Simulation summary

Al5P2As3 in #119
functional: MACE-MPA-0 (machine-learned potential)
polycrystalline shear modulus in the Voigt-Reuss-Hill approximation: 38.49 GPa
modulus of elasticity (Hill average): 100.9 GPa
elastic modulus C11: 149.5 GPa
elastic modulus C12: 45.35 GPa
elastic modulus C13: 73.33 GPa
elastic modulus C33: 116.5 GPa

Rb2Na2HgAs2 in #166
functional: DFT-LDA
remark: without LO-TO splitting
highest-frequency Γ mode without LO–TO splitting: 261 cm⁻¹

PtAu2Zn in #123, on the lattice of NiAu2Zn
functional: DFT (PBEsol)
remark: doubtful
average electron speed at the Fermi level: 6.395 10⁵ m/s

SrSn5Te6 in #12
functional: hybrid DFT (HSE06)
a: 7.880 Å
length of lattice vector b: 13.64 Å
c lattice constant: 7.872 Å
crystallographic density Dx: 6.023 g cm⁻³
mean distance to the closest neighbouring atom: 3.172 Å
conventional unit cell angle β: 109.4 degrees

Ti6PtAl2 in #189
functional: PET-OMAD-S (machine-learned potential)
B0: 114 GPa

ZrAuAl2 in #123
functional: MS-PBEl
DOS near EF (about ±0.2 eV): 0.387 states/eV per atom
average electron speed at the Fermi level: 6.355 10⁵ m/s

Hf2ZrTi3N6 in C2/m, +1.6% uniaxial strain along [100], other dimensions held
functional: HSE03+SOC
calculated energy gap: 0.00 eV

BaInBO3F2 in #176
functional: DFT (PBEsol)
polycrystalline shear modulus in the Voigt-Reuss-Hill approximation: 30.99 GPa
modulus of elasticity (Hill average): 80.78 GPa
elastic modulus C11: 133.7 GPa
elastic modulus C12: 82.20 GPa
elastic modulus C13: 32.71 GPa

Hf5Au in #123
functional: vdW-DF3-opt1
DOS near EF (about ±0.2 eV): 1.025 states/eV per atom
polycrystalline shear modulus in the Voigt-Reuss-Hill approximation: 53.83 GPa
modulus of elasticity (Hill average): 140.9 GPa
elastic modulus C11: 200.9 GPa
elastic modulus C12: 62.51 GPa
elastic modulus C13: 103.3 GPa

HgCd3STe3 in #156
functional: DFT-LDA
remark: without LO-TO splitting
highest-frequency Γ mode without LO–TO splitting: 284 cm⁻¹

RhPtZnSn in #47
functional: PET-MAD-S 1.6 (machine-learned potential)
lowest zone-center optical phonon frequency (negative if imaginary): 78.22 cm⁻¹

Ta3S2 in #139
functional: HSE12s
DOS near EF (about ±0.2 eV): 0.370 states/eV per atom

NiCu3 in Pm-3m, on the lattice of NiPt3
functional: DFT (PBEsol)
max. atomic spin moment ms: 0.000 μ_B

Sc2SeP in R-3m
functional: HISS
remark: without LO-TO splitting
highest-frequency Γ mode without LO–TO splitting: 361 cm⁻¹

ScAs3Se6 in #160, on the lattice of ScSb3Se6
functional: rVV10
remark: without LO-TO splitting
highest-frequency Γ mode without LO–TO splitting: 240 cm⁻¹

TiSe (titanium monoselenide) in #187
functional: BEEF-vdW
calculated energy gap: 0.00 eV

Ni3Sn in P63/mmc
functional: DFT (PBEsol)
DOS near EF (about ±0.2 eV): 0.586 states/eV per atom

CsKNaAu3Bi2 in #160
functional: revM11
calculated energy gap: 4.81 eV

RhPdZnAl in P4mm, +3% uniaxial strain along [110], other dimensions held
functional: DFT (PBEsol)
lowest zone-center optical phonon frequency (negative if imaginary): 108.4 cm⁻¹

Hf2ZrIn3 in #65
functional: PET-OMat-S (machine-learned potential)
remark: without LO-TO splitting
highest-frequency Γ mode without LO–TO splitting: 185 cm⁻¹

Sn3GeO8 in #47
functional: DFT (PBEsol)
lowest zone-center optical phonon frequency (negative if imaginary): 84.54 cm⁻¹
average lattice thermal conductivity at 300 K: 18.36 W/(m·K)
direction-averaged lattice contribution to the thermal conductivity at 300 K with every element isotopically pure: 18.90 W/(m·K)

BaSr2Sb2 in #164
functional: DFT (PBEsol)
remark: doubtful: it relaxed to a cell whose proportions differ from the given one's by over 8%
polycrystalline shear modulus in the Voigt-Reuss-Hill approximation: 14.95 GPa
modulus of elasticity (Hill average): 38.35 GPa
Voigt-Reuss-Hill Poisson ratio ν_VRH: 0.282
polycrystalline longitudinal sound velocity: 3.230 km s⁻¹
polycrystalline transverse sound velocity: 1.779 km s⁻¹
Debye temperature from elastic constants: 173.9 K

InAu2AsS4 in #1
functional: DFT (PBEsol)
static k value: 13.7

NbTiZnIn in #99
functional: r2SCAN-L
DOS near EF (about ±0.2 eV): 0.638 states/eV per atom
average electron speed at the Fermi level: 3.242 10⁵ m/s

Ti3InN in #221
functional: vdW-DF3-opt1
mean atomic volume: 14.4 Å3/atom

Cd2LaZn3 in #191, on the lattice of Mg2LaZn3
functional: DFT-LDA
DOS near EF (about ±0.2 eV): 0.403 states/eV per atom

CaB2S4 in Cccm
functional: HISS+SOC
mean atomic volume: 17.9 Å3/atom

K3RbSr4Bi4 in #107
functional: DFT (r2SCAN)
remark: doubtful
harmonic mean of the directional hole effective masses: 0.985 m_e

WTi in #131
functional: hybrid DFT (HSE06)
DOS near EF (about ±0.2 eV): 0.677 states/eV per atom

HgZn4SSe4 in #160, +1% biaxial strain in the (10-10) plane
functional: MACE-MPA-0 (machine-learned potential)
mean atomic volume: 24.6 Å3/atom

La3Cd2 in #139
functional: WC
mean atomic volume: 29.6 Å3/atom

Na2BaO2 in #164
functional: vdW-DF-cx
calculated smallest valence-to-conduction band gap at the same k-point: 2.866 eV